Calculated properties

1. bare (110)-oriented tungsten surface, Cl atom (in ClSi; bonded to Si) of reacted Si2Cl6 (split into ClSi (on W), Cl2Si (on W) and 3 × Cl (on W)), 0.88 nm⁻² coverage: r2SCAN+rVV10 (remark: other products may be lower) bonded Cl–Si distance 2.05 Å, z coordinate relative to the highest non-hydrogen atom of the slab without adsorbate 3.9 Å
2. bare (0001)-oriented ruthenium surface, Cl atom (bonded to Si, and to Ru of the surface; one of 2 alike) of intact adsorbed Si(nPr)Cl3, 0.99 nm⁻² coverage: r2SCAN+rVV10 (remark: at best metastable, as a reacted form is lower) bonded Cl–Si distance 2.07 Å, chlorine–ruthenium bond distance to the surface 2.64 Å, z coordinate relative to the highest non-hydrogen atom of the slab without adsorbate 2.7 Å
3. p(2×2) asymmetric-dimer reconstruction of clean Si(100), Cl atom (bonded to Si of the surface; one of 2 alike) of reacted WOCl4 (split into Cl2OW (on Si) and 2 × Cl (on Si)), 0.85 nm⁻² coverage: r2SCAN+rVV10 (remark: other products may be lower) chlorine–silicon bond distance to the surface 2.07 Å, z coordinate relative to the highest non-hydrogen atom of the slab without adsorbate 1.6 Å
4. bare (010) surface of NiSi (space group Pnma, b < a and b < c), Cl atom (bonded to Si, and to Ni of the surface; one of 2 alike) of intact adsorbed SiCl4, 0.89 nm⁻² coverage: r2SCAN+rVV10 (remark: the thin slab distorts; the surface is metastable, as it has a lower form; at best metastable, as a reacted form is lower) bonded Cl–Si distance 2.38 Å, chlorine–nickel bond distance to the surface 2.34 Å, z coordinate relative to the highest non-hydrogen atom of the slab without adsorbate 2.1 Å
5. hydroxylated monoclinic HfO2(-111), with 2.3 terminal OH and 2.3 bridging OH per nm², Cl atom (bonded to Si, and to Hf of the surface) of intact adsorbed SiMe3Cl, coverage 0.76 per nm²: r2SCAN+rVV10 (remark: at best metastable, as a reacted form is lower) bonded Cl–Si distance 2.14 Å, chlorine–hafnium bond distance to the surface 2.85 Å, z coordinate relative to the highest non-hydrogen atom of the slab without adsorbate 1.2 Å
6. clean a-InGaZnO4 slab, Cl atom (in ClH2Si; bonded to Si, and to Zn of the surface) of reacted SiH2Cl2 (split into ClH2Si (on O and Zn) and Cl (on Ga)), 0.86 nm⁻² coverage: r2SCAN+rVV10 (remark: one small patch, and a learned potential made the glass; other products may be lower) bonded Cl–Si distance 2.18 Å, chlorine–zinc bond distance to the surface 2.48 Å, z coordinate relative to the highest non-hydrogen atom of the slab without adsorbate 0.6 Å
7. hydroxylated alpha-phase Al2O3 (0001) with 15.3 × 10¹⁴ bridging OH groups per cm², Cl atom (in ClH2Si; bonded to Si; accepting an H bond from O) of the adsorbed product of the step O-H* + SiH2Cl2 → O-SiH2Cl* + HCl, 0.73 nm⁻² coverage: r2SCAN+rVV10 (remark: the product may have lower forms) bonded Cl–Si distance 2.09 Å, H···acceptor distance of the hydrogen bond accepted from O 2.34 Å, z coordinate relative to the highest non-hydrogen atom of the slab without adsorbate 2.8 Å
8. p(2×2)-O/Ir(111) (0.25 ML, fcc hollow), Cl atom (in Cl3Si; bonded to Si; one of 2 alike) of reacted SiCl4 (split into Cl3Si (on Ir and O) and Cl (on Ir)), 0.98 nm⁻² coverage: r2SCAN+rVV10 (remark: other products may be lower) bonded Cl–Si distance 2.03 Å, z coordinate relative to the highest non-hydrogen atom of the slab without adsorbate 2.4 Å
9. structurally distorted (100)-oriented cubic TaN with a bare surface, Cl atom (in ClH2Si; bonded to Si, and to Ta of the surface) of reacted SiH2Cl2 (split into ClH2Si (on Ta) and Cl (on Ta)), 0.65 nm⁻² coverage: r2SCAN+rVV10 (remark: the thin slab distorts; the surface is metastable, as it has a lower form; other products may be lower) bonded Cl–Si distance 2.25 Å, chlorine–tantalum bond distance to the surface 2.60 Å, z coordinate relative to the highest non-hydrogen atom of the slab without adsorbate 2.0 Å
10. (101) surface of α-cristobalite SiO2 with a single-silanol density of 4.9 nm⁻², Cl atom (bonded to Si; accepting an H bond from O; one of 2 alike) of intact adsorbed SiCl2, 0.61 nm⁻² coverage: r2SCAN+rVV10 (remark: at best metastable, as a reacted form is lower) bonded Cl–Si distance 2.17 Å, H···acceptor distance of the hydrogen bond accepted from O 2.23 Å, z coordinate relative to the highest non-hydrogen atom of the slab without adsorbate 2.1 Å
11. bare C54-TiSi2(001), Cl atom (bonded to Si; one of 2 alike) of intact adsorbed SiCl4, coverage 0.64 per nm²: r2SCAN+rVV10 (remark: the thin slab distorts; the surface is metastable, as it has a lower form; at best metastable, as a reacted form is lower) bonded Cl–Si distance 2.02 Å, z coordinate relative to the highest non-hydrogen atom of the slab without adsorbate 5.5 Å
12. bare Ge(100), with buckled dimers (p(2×2)), Cl atom (in Cl3Si; bonded to Si; one of 3 alike) of reacted SiCl4 (split into Cl3Si (on Ge) and Cl (on Ge)), coverage 0.78 per nm²: r2SCAN+rVV10 (remark: other products may be lower) bonded Cl–Si distance 2.04 Å, z coordinate relative to the highest non-hydrogen atom of the slab without adsorbate 2.7 Å
13. bare (111)-oriented copper surface, Cl atom (bonded to Si, and to Cu of the surface) of intact adsorbed SiMe3Cl, 1.14 nm⁻² coverage: r2SCAN+rVV10 bonded Cl–Si distance 2.12 Å, chlorine–copper bond distance to the surface 2.64 Å, z coordinate relative to the highest non-hydrogen atom of the slab without adsorbate 2.7 Å
14. clean (0001) surface of β-Si3N4, Cl atom (bonded to Si of the surface) of reacted HCl (split into Cl (on Si) and H (on N)), 0.67 nm⁻² coverage: r2SCAN+rVV10 (remark: the surface is metastable, as it has a lower form; other products may be lower) chlorine–silicon bond distance to the surface 2.02 Å, z coordinate relative to the highest non-hydrogen atom of the slab without adsorbate 1.6 Å
15. AlN(10-10) with one OH on each surface Al atom and one H on each surface N atom, Cl atom (in Cl3Si; bonded to Si; one of 3 alike) of reacted SiCl4 (split into Cl3Si (on O) and Cl (with no bond to the surface)), 1.08 nm⁻² coverage: r2SCAN+rVV10 (remark: the surface is metastable, as it has a lower form; other products may be lower) bonded Cl–Si distance 2.02 Å, z coordinate relative to the highest non-hydrogen atom of the slab without adsorbate 2.5 Å
16. clean Si-Co-Si trilayer-terminated CoSi2(111), Cl atom (in C2H6ClSi; bonded to Si) of reacted SiMe2Cl2 (split into C2H6ClSi (on Co) and Cl (on Co and Si)), 0.91 nm⁻² coverage: r2SCAN+rVV10 (remark: other products may be lower) bonded Cl–Si distance 2.12 Å, z coordinate relative to the highest non-hydrogen atom of the slab without adsorbate 2.7 Å